Ru3SiGe4 (space group P3m1), (0001)-plane biaxial strain: -2.25%
functional: DFT-r2SCAN
density of states within about 0.2 eV of the Fermi level: 0.686 states/eV per atom
energy relative to the unstrained cell: 9.384 meV/atom
mean in-plane stress, positive in tension: -3.552 GPa